Relaxed structures from a DFT study of these cases:
- atomic B on the Si-terminated tetragonal WSi2(112) surface; 1.2 B atoms/nm²
- subsurface interstitial B under the Si-terminated tetragonal WSi2(112) surface; 1.2 B atoms/nm²
- inward diffusion of B at the Si-terminated tetragonal WSi2(112) surface; 1.2 B atoms/nm²
- outward diffusion of B at the Si-terminated tetragonal WSi2(112) surface; 1.2 B atoms/nm²
- the transition state for diffusion of B into the Si-terminated tetragonal WSi2(112) surface; 1.2 B atoms/nm²

They can include metastable forms, forms that only their symmetry keeps from distorting, and reference structures, such as a clean host or a free molecule. Many lattices were held, and may come from another functional. Learned potentials proposed many of the starting structures, and made any amorphous part.

A slab (1 B, 48 Si and 20 W atoms), relaxed in rev-vdW-DF2 with the first 20 atoms held:
69
Lattice="9.1245 0 0 -4.5622 9.0855 0 0 0 24" pbc="T T F"
Si 2.281 3.577 5.5
Si 6.843 3.577 5.5
Si -2.281 8.12 5.5
Si 2.281 8.12 5.5
Si 0 2.423 6.17
Si 4.562 2.423 6.17
Si 0 6.966 6.17
Si 4.562 6.966 6.17
W 2.281 1.302 6.821
W 6.843 1.302 6.821
W -2.281 5.844 6.821
W 2.281 5.844 6.821
Si 0 0.18 7.473
Si 4.562 0.18 7.473
Si 0 4.723 7.473
Si 4.562 4.723 7.473
Si 2.281 3.569 8.143
Si 6.843 3.569 8.143
Si -2.281 8.111 8.143
Si 2.281 8.111 8.143
W 0.001 2.439 8.825
W 4.561 2.441 8.823
W 0 6.983 8.817
W 4.562 6.985 8.822
Si 2.279 1.302 9.417
Si 6.845 1.302 9.424
Si -2.285 5.841 9.417
Si 2.283 5.847 9.42
Si 0.003 0.161 10.126
Si 4.568 0.162 10.099
Si -0.002 4.691 10.108
Si 4.559 4.7 10.113
W 2.272 3.572 10.775
W 6.846 3.57 10.786
W -2.285 8.111 10.767
W 2.292 8.121 10.785
Si 0.01 6.983 11.395
Si -0.008 2.43 11.452
Si 4.565 2.445 11.452
Si 4.56 6.993 11.455
Si 2.284 1.305 12.095
Si 6.857 1.302 12.122
Si -2.297 5.831 12.094
Si 2.278 5.836 12.101
W 4.575 0.161 12.716
W 4.548 4.711 12.74
W 0 0.147 12.795
W -0.003 4.713 12.76
Si -2.135 8.087 13.279
Si 2.268 3.544 13.369
Si 6.822 3.58 13.402
Si 2.279 8.108 13.402
Si 0.011 6.994 13.995
Si -0.023 2.461 14.179
Si 4.549 2.496 14.238
Si 4.435 6.879 14.153
W 2.26 1.285 14.648
W 6.806 1.242 14.702
W 2.227 5.806 14.703
W -2.261 5.853 14.663
B -3.319 8.139 14.87
Si 4.475 0.235 15.371
Si -0.029 4.639 15.381
Si 4.579 4.721 15.398
Si -0.018 0.423 15.571
Si 2.384 3.471 15.907
Si 6.856 3.493 15.948
Si 2.171 8.035 15.987
Si -0.33 6.985 16.384
